Simulation summary

anisotropic Eliashberg theory in PBEsol, with spin-orbit coupling predicts that tetragonal Os3ReTiZr2Hf (P4mm) has a superconducting critical temperature from the anisotropic Eliashberg equations with spin-orbit interaction of 0.6 K.
anisotropic Eliashberg theory in PBEsol, with spin-orbit coupling gives orthorhombic NbPo3 (Cmcm) a superconducting critical temperature from the anisotropic Eliashberg equations with spin-orbit interaction of 0.0 K.